Computed values

With DD-PBE0 on HSE06 geometries, we obtain for Al on B's site next to Al on B's site in h-BN (P63/mmc) (at the measured lattice, charge +1, spin 1/2, about C2 symmetry, nucleus: B with 3 N at 1.42 to 1.47 Å, 2.88 Å from the atom with the most spin, mean of 2 alike) an isotropic component of the boron-11 hyperfine interaction of -4.13 MHz, a ¹¹B anisotropic hyperfine constant b (A∥ = a + 2b) of 0.66 MHz, a nuclear quadrupole coupling constant of ¹¹B of 3.79 MHz and a spin density integrated over the atom's Voronoi cell of 0.001 electrons.